At the r²SCAN+rVV10 level, single Mg atom on suspended single-layer GaSe with one V_Se in the top face (remark: not checked against measurements; leaving the opening costs more) shows a barrier to pass through the sheet from its deepest site of 1.98 eV. At the HSE06+rVV10 on r²SCAN+rVV10 geometries level, single Sn atom on suspended single-layer InSe with one V_Se in the top face (remark: not checked against measurements; assumes that the spin changes freely) shows a barrier to pass through the sheet from its deepest site of 2.92 eV. According to HSE06+rVV10 on r²SCAN+rVV10 geometries, one Re atom on free-standing monolayer h-BN with a single B vacancy whose 3 rim atoms are replaced by O (remark: not checked against measurements; the top is a crossing of two electronic states; assumes that the spin changes freely) has a barrier to pass through the sheet from its deepest site of 1.96 eV. At the HSE06+rVV10 on r²SCAN+rVV10 geometries level, one W atom on free-standing pristine hexagonal bilayer SiO2 (remark: not checked against measurements; the top is a crossing of two electronic states; a lower site may be missing; assumes that the spin changes freely) shows a barrier to pass through the sheet from its deepest site of 1.90 eV. At the HSE06+rVV10 on r²SCAN+rVV10 geometries level, lone palladium adatom on suspended monolayer 1H-MoS2 with a molybdenum monovacancy (remark: not checked against measurements; leaving the opening costs more) shows a barrier to pass through the sheet from its deepest site of 0.69 eV. At the r²SCAN+rVV10 level, one Mo atom on defect-free freestanding single-layer 1T-SnS2 (remark: not checked against measurements; assumes that the spin changes freely) shows a barrier to pass through the sheet from its deepest site of 3.69 eV. According to r²SCAN+rVV10, one Ca atom on free-standing monolayer 1H-WS2 with one W vacancy (remark: not checked against measurements; leaving the opening costs more) has a barrier to pass through the sheet from its deepest site of 1.94 eV. According to r²SCAN+rVV10, single Al atom on suspended 1H-MoS2 monolayer with a 21.8° 5-7 tilt grain boundary having Mo-Mo bonds (remark: not checked against measurements; the top is a crossing of two electronic states; assumes that the spin changes freely; leaving the opening costs more) has a barrier to pass through the sheet from its deepest site of 0.46 eV. According to HSE06+rVV10 on r²SCAN+rVV10 geometries, W single atom on pristine 1H-phase MoTe2 monolayer, free-standing (remark: not checked against measurements; assumes that the spin changes freely) has a barrier to pass through the sheet from its deepest site of 4.98 eV. According to r²SCAN+rVV10, one Y atom on defect-free freestanding single-layer 1T-SnS2 (remark: not checked against measurements; a lower path may be missing) has a barrier to pass through the sheet from its deepest site of 4.06 eV. At the HSE06+rVV10 on r²SCAN+rVV10 geometries level, one Li atom on free-standing monolayer 1H-MoTe2 with one Mo vacancy (remark: not checked against measurements; assumes that the spin changes freely; leaving the opening costs more) shows a barrier to pass through the sheet from its deepest site of 1.23 eV. According to r²SCAN+rVV10, isolated W atom on defective free-standing ML 1T-SnS2 (one V_S, upper S sublayer) (remark: not checked against measurements; may not be converged) has a barrier to pass through the sheet from its deepest site of 3.52 eV.